Computed values

Crystal & Space group & Method & Result \\
\hline
La$_3$CO$_2$ & Fddd, orthorhombic & HSE06 & computed band gap 0.00 eV \\
Rh$_2$MnTe$_2$Se$_2$ & C2/m, monoclinic & r²SCAN & shortest Rh–Se bond length 2.60 Å; shortest Rh–Te bond length 2.60 Å; shortest Mn–Se bond length 2.67 Å \\
BiAu$_2$Pd$_9$ & P4/mmm, tetragonal & r²SCAN & unscreened intraband plasma energy 3.08 eV; minimum unscreened plasma energy over polarizations 3.00 eV; LSPR quality factor −ε′/ε″ (λ = 633 nm) 0.54; total solar absorptance of an opaque surface 32 %; T$_{lum}$ (film thickness 10 nm) 24 %; hyperbolic window width 0.00 eV \\
Sc$_2$CaTe$_4$ & P2/m, monoclinic & r²SCAN+rVV10 & electron density-of-states effective mass 0.74 m_e; effective conduction band density of states (300 K) 1.6e+19 cm⁻³; energy distance from the lowest conduction band to the next 0.13 eV; hole effective mass 0.34 m_e; density-of-states mass m$_d$* for holes 0.42 m_e; effective valence band density of states (300 K) 6.9e+18 cm⁻³ \\
YTlFr$_2$Br$_6$ & Fm$\bar{3}$m, cubic & r²SCAN+rVV10 shifted to the HSE06 gap & static refractive index n(0) 1.83; electronic contribution to the dielectric constant 3.35; RI at 589 nm 1.88; Abbe number (ν$_d$) 24; direct optical absorption onset E$_{onset}$ at 1 μm⁻¹ 4.59 eV; computed absorption onset energy minus bandgap 0.17 eV \\
GaRh$_6$V$_5$ & Immm, orthorhombic & r²SCAN & bulk modulus B 227 GPa \\
Nb$_2$Se$_3$S & P3m1, trigonal & r²SCAN+rVV10 & shear modulus G 27.9 GPa; Young modulus 69.8 GPa; Poisson ratio 0.25; volumetric mass density 5.82 g cm⁻³; incompressibility K 35.6 GPa; universal anisotropy 3.7 \\
SnYRbCl$_6$ & P312, trigonal & r²SCAN+rVV10 & average Rb Bader charge 0.88 e; average Y Bader charge 2.18 e; average Sn Bader charge 1.37 e; average Cl Bader charge -0.74 e \\
SnIr$_2$LaGe & P4/nmm, tetragonal & r²SCAN & N(E$_F$) with SOC 0.61 per eV per atom \\
AgNiSO$_4$F & P$\bar{1}$, triclinic & r²SCAN+U & average Ag Bader charge 0.78 e; average Ni Bader charge 1.49 e; average S Bader charge 4.06 e; average O Bader charge -1.39 e; average F Bader charge -0.75 e \\
FeZn$_4$Se$_5$ & R3m, rhombohedral & r²SCAN & hull distance 30 meV/atom; cohesive energy E$_c$ 3.05 eV per atom; volumetric mass density 5.20 g cm⁻³ \\
PdKCsTe$_2$ & Imm2, orthorhombic & r²SCAN with spin–orbit coupling & spin splitting of the valence band 19 meV; VB spin-splitting coefficient α 0.38 eV Å; conduction-electron spin splitting 16 meV \\
InNaBr$_2$ & Fd$\bar{3}$m, cubic & r²SCAN+rVV10 & V/N 30.5 Å^3/atom \\
Cr$_3$SbP$_4$O$_{16}$ & Pm, monoclinic & r²SCAN+U & shear modulus G 38.0 GPa; Young modulus 95.3 GPa; Poisson ratio 0.26; volumetric mass density 3.96 g cm⁻³; incompressibility K 61.3 GPa; universal anisotropy 2.0 \\
Sn$_2$PtMg & Cmcm, orthorhombic & r²SCAN & volume-normalized absorption cross section of a small nanosphere in water (400–700 nm) 12 μm²/μm³; volume-normalized absorption cross section of a small nanosphere in water (700–1350 nm) 4.0 μm²/μm³ \\
Cs2AmBr5 & Pnma & r²SCAN+rVV10 & Am spin moment magnitude (with SOC) 5.62 μB; total spin moment M$_{spin}$ with spin–orbit coupling (SOC) 5.85 μB per formula unit \\
AmYN$_2$ & R$\bar{3}$m, rhombohedral & r²SCAN & local magnetic moment on Y 0.05 μB; local magnetic moment on Am 5.53 μB; local magnetic moment on N -0.21 μB \\
Ag$_2$As$_3$ & C2/m, monoclinic & r²SCAN & hole eff. mass (2° from [101]) 0.39 m_e; hole mass along the b-axis 0.95 m_e; hole eff. mass (11° from [10$\bar{1}$]) 1.3 m_e \\
Ba2AmMoO6 & C2/m & r²SCAN+U & density of states at the Fermi energy 0.033 per eV per atom \\
TaNbSi4 & C2/m & r²SCAN & main component V$_{zz}$ of the EFG tensor at Ta -3.40 ×10²¹ V/m²; Ta quadrupolar asymmetry parameter η$_Q$ 0.15; magnitude of C$_Q$(Ta) 261 MHz; highest Ta NQR frequency 55.8 MHz; main component V$_{zz}$ of the EFG tensor at Nb -0.85 ×10²¹ V/m²; Nb quadrupolar asymmetry parameter η$_Q$ 0.28 \\
TaCrAlO$_6$ & P4$_2$nm, tetragonal & r²SCAN+U & valence band edge splitting ΔE$_v$ between spin channels 0.19 eV; onset of opposite-spin states above the bottom of the conduction band 1.77 eV \\
Pd3Te & Fm-3m & r²SCAN & Drude plasma frequency 5.91 eV; rms Fermi velocity ⟨v_F²⟩^(1/2) 7.43 ×10⁵ m/s; product of resistivity and mean free path 10.6 ×10⁻¹⁶ Ω m² \\
Pt$_2$MnO$_6$ & P$\bar{3}$1m, trigonal & r²SCAN & shortest Mn–O bond length 1.95 Å; shortest Pt–O bond length 2.00 Å \\
FeCaF$_6$ & P$\bar{1}$, triclinic & r²SCAN+U & electron density-of-states effective mass 8.0 m_e; effective conduction band density of states (300 K) 5.7e+20 cm⁻³; exchange splitting between the conduction band minima of the two spin channels 1.77 eV; hole effective mass 4.8 m_e; density-of-states mass m$_d$* for holes 5.6 m_e; effective valence band density of states (300 K) 3.3e+20 cm⁻³ \\